Calculated properties

At the r2SCAN+rVV10 level, triclinic AgNb₂F₁₂ (No. 2) shows a Curie point of 0.64 K, a mean-field ordering temperature of 2.5 K, a ΘCW of 2.5 K and an energy width of the spin-wave spectrum of 2.5 meV.

According to r2SCAN, YZn3N3 (P63/mmc) has an in-plane electron effective mass m*ab of 0.17 m₀ and an electron effective mass along [001] of 0.19 m₀.

At the r2SCAN level, Pd6Sn2P (P-62m) shows a Fermi-level DOS projected onto Pd 4d orbitals (per eV per Pd atom) of 0.12, a Fermi-level DOS projected onto Sn 5s orbitals (per eV per Sn atom) of 0.045, a Fermi-level DOS projected onto Sn 5p orbitals (per eV per Sn atom) of 0.23 and a Fermi-level DOS projected onto P 3p orbitals (per eV per P atom) of 0.21.

At the r2SCAN level, tetragonal YHf₂Rh₃ (No. 123) shows a shear modulus μ of 38.9 GPa, a Young's modulus of 107 GPa, a Poisson ratio (ν) of 0.38, a mass density of 11.4 g/cm3, a bulk modulus under hydrostatic loading of 149 GPa and an A^U of 0.36.